{"formula": "MgAl10O16", "sg": "R3m", "xc": "GW (G0W0@HSE06)", "theoretical widest gap in the density of states around E_F [eV]": 8.008, "theoretical ε(lowest unoccupied) − ε(highest occupied) [eV]": 8.008}
{"formula": "NiAu2In", "sg": "P4/mmm", "xc": "r2SCAN meta-GGA", "lattice parameter a [Å]": 4.048, "c-axis length [Å]": 4.010}
{"formula": "Te", "sg": "P3121", "case": "substitutional beryllium atom, with 5.56% beryllium", "xc": "r2SCAN meta-GGA", "theoretical ε(lowest unoccupied) − ε(highest occupied) [eV]": 0.000}
{"formula": "Sc5Se4S", "sg": "I4/m", "case": "Cl substituting for Se, 1 in 12", "xc": "HSE06 hybrid DFT", "density of states N(E) averaged over approximately E_F ± 0.4 eV [states/eV per atom]": 0.355}
{"formula": "MgPt3", "sg": "Pm-3m", "case": "(311) surface, 10.6 Å film", "xc": "r2SCAN meta-GGA", "density of states N(E) averaged over approximately E_F ± 0.2 eV [states/eV per atom]": 0.762}
{"formula": "Sn4S2OSe3Te2", "sg": "Pm", "xc": "DFT (PBEsol)", "density of states N(E) averaged over approximately E_F ± 0.4 eV [states/eV per atom]": 0.247}
{"formula": "Sc4InAl2N7", "sg": "Cm", "case": "neutral missing scandium atom (site 2 of 4), 42-site supercell, all Δμ = 0 relative to the elemental phases", "xc": "r2SCAN meta-GGA", "E_f [eV]": 9.54}
{"formula": "Ra2MgF6", "sg": "I4/mmm", "case": "(100) surface, 8.2 Å film", "xc": "SOGGA", "valence band maximum below the vacuum level [eV]": 7.04}
{"formula": "MnGa5", "sg": "I4/mcm", "case": "substitutional germanium on the gallium site (9-fold site), 1 of 20 replaced", "xc": "HSE06 hybrid DFT", "remark": "doubtful: it includes the strain energy of another functional's geometry", "substitutional energy [eV]": 0.32}
{"formula": "CaAl2O4", "sg": "P21/m", "case": "Bi substituting for Ca, 1 in 4", "xc": "DFT (PBEsol)", "net μ_spin per cell [Bohr magnetons]": 1, "largest local spin magnetic moment μ_spin [Bohr magnetons]": 0.181}
{"formula": "Co3Pd2", "sg": "P-6m2", "case": "substitutional iron on the cobalt site (site 1 of 4), with 16.7% iron", "xc": "PBEsol+DMFT", "largest paramagnetic-state d-shell local moment at long times [Bohr magnetons]": 2.415, "maximum short-time (τ = 0) d-shell moment [Bohr magnetons]": 2.713}
{"formula": "MgSc2Ru4Al", "sg": "P4/mmm", "xc": "DFT-LDA", "density of states N(E) averaged over approximately E_F ± 0.4 eV [states/eV per atom]": 0.996}